H interstitial near the interface of pseudomorphic Al0.25Ga0.75N with GaN(0001), 2.5 Å into the Al0.25Ga0.75N from interface 1, the Ga face, (0001), of GaN against Al0.25Ga0.75N, bonded to 1 N at charge +1, bonded to 3 Ga at charge -1 by HSE06 (remark: one site in one model; shallow levels aren't counted) -> charge state with minimum formation energy at the GaN VBM 1 e, stable defect charge state at EF = EC of GaN -1 e
an O vacancy near the interface of SiO2 on the polar faces of GaN, 2.5 Å into the amorphous SiO2 from interface 1, the Ga face, (0001), of GaN against SiO2, at a site bonded to 2 Si by TASK (remark: one site in one model; shallow levels aren't counted; a lower state of another sort isn't counted; the defect moves or rebonds away from this site; a charge may be bound only by the small cell) -> charge state with minimum formation energy at the GaN VBM 2 e, stable defect charge state at EF = EC of GaN 0.00 e
N dangling bond (backed by three Ga) with added H near the interface of Al2SiO5 on GaN(0001), 1.2 Å deep in GaN, interface 2, N-face (000-1) GaN/Al2SiO5 by HSE06 (remark: one site in one model; shallow levels aren't counted; a lower structure may be missing) -> charge state with minimum formation energy at the GaN VBM 2 e, stable defect charge state at EF = EC of GaN 0.00 e
three-Ga-backed N dangling-bond trap near Si₃N₄ on polar-face GaN, 1.0 Å inside GaN from interface 2, Si₃N₄/GaN on the (0001̄) N face by r²SCAN (remark: one site in one model; shallow levels aren't counted; the defect moves or rebonds away from this site; a nearby site is lower; a lower state of another sort isn't counted) -> charge state with minimum formation energy at the GaN VBM 0.00 e, stable defect charge state at EF = EC of GaN -1 e
oxygen vacancy near the Al2O3/GaN(0001) interface, z = 1.1 Å into the a-Al2O3 from interface 1, GaN Ga face (0001) against amorphous Al2O3, coordinated by 2 Al and 1 Ga by r²SCAN (remark: one site in one model; shallow levels aren't counted; includes a wider rearrangement of the stack; a lower structure may be missing) -> charge state with minimum formation energy at the GaN VBM 2 e, stable defect charge state at EF = EC of GaN 0.00 e